Calculated properties

At the DFT-PBEsol level, the band of the bend of OH bonded to Si (mixed with the Si-O stretch of OH bonded to Si; motion of the slab's own bonds; 3 modes per cell) at the reacting site after the step Ga-O-H* + HfCl4 → Ga-O-HfCl3* + HCl (earlier: GaMe3 binds at O-H and loses Me as CH4, then H2O replaces the grafted group's Me with OH, releasing CH4 (twice)) on α-cristobalite SiO2(101) with 4.9 single silanols per nm² (1.6 nm² cell) (remark: not checked against measurements; another conformer than in r2SCAN+rVV10; the product may have lower forms) shows an infrared band strength per cell for out-of-plane polarisation of 110 km/mol.

At the rev-vdW-DF2 level, the band of the N-H stretch of weakly hydrogen-bonded NH bonded to two Si (one mode per cell) at the reacting site after the step N-H* + N-HfCl3* → (N)2HfCl2* + HCl (earlier: HfCl4 binds at N-H and loses Cl as HCl) on β-Si3N4(0001) covered with NH2 (6.0 nm⁻²) and NH (6.0 nm⁻²) (computational cell 1.5 nm² in area) (remark: not checked against measurements; the product may have lower forms) shows an infrared band strength per cell for out-of-plane polarisation of 17 km/mol.

At the DFT-PBEsol level, the band of the rock of CH3 bonded to Ga (the 2nd highest in wavenumber of 3 such; 2 modes per cell) at the reacting site after the step Ga(CH3)3(g) → Ga(CH3)2* + CH3* (at two bonded surface atoms (bare Si and bare Si)) on otherwise hydrogen-covered silicon (110) face (computational cell 1.3 nm² in area) (remark: not checked against measurements; the product may have lower forms) shows an infrared band strength per cell for out-of-plane polarisation of 2.7 km/mol.